When orthorhombic PdRa2O3 in Immm, orthorhombic is calculated with DFT (PBEsol) (remark: without LO-TO splitting), the highest-frequency Γ mode without LO–TO splitting is 479 cm^-1. When orthorhombic LaBaNO in Pca2_1, orthorhombic is calculated with DFT (PBEsol) (remark: without LO-TO splitting), the highest-frequency Γ mode without LO–TO splitting is 511 cm^-1. When monoclinic Nb2Y2C3 in C2/m, monoclinic is calculated with MACE-MPA-0 (machine-learned potential) (remark: without LO-TO splitting), the highest-frequency Γ mode without LO–TO splitting is 570 cm^-1. When monoclinic Hf5MgN6 in C2/m, monoclinic is calculated with DFT (PBEsol) (remark: without LO-TO splitting), the highest-frequency Γ mode without LO–TO splitting is 585 cm^-1. When Na2ZnSiSe4 in I-4 is calculated with DFT (PBEsol) (remark: without LO-TO splitting), the highest-frequency Γ mode without LO–TO splitting is 413 cm^-1. We ran PET-OMat-S (machine-learned potential) on Y3ScAl4 in P4/mmm (remark: without LO-TO splitting) and found that its highest-frequency Γ mode without LO–TO splitting is 261 cm^-1. We ran SevenNet-l3i5 (machine-learned potential) on Hf2Ta2NbC5 in I4/mmm (remark: without LO-TO splitting) and found that its highest-frequency Γ mode without LO–TO splitting is 617 cm^-1. We ran DFT (PBEsol) on trigonal InNbHfC in P-3m1, trigonal (remark: without LO-TO splitting) and found that its highest-frequency Γ mode without LO–TO splitting is 632 cm^-1.